Computed values

According to r²SCAN, K$_4$AgAu$_3$Zr$_2$S$_8$ in C2 (remark: doubtful: it includes the strain energy of another functional's geometry) has an energy of mixing from K2Ag2ZrS4 and K2Au2ZrS4 in the C222 structure of 0.132 meV/atom.